DFT results

[r²SCAN] InMgLi [Pnma, orthorhombic]: net spin moment = 0.0 μB per atom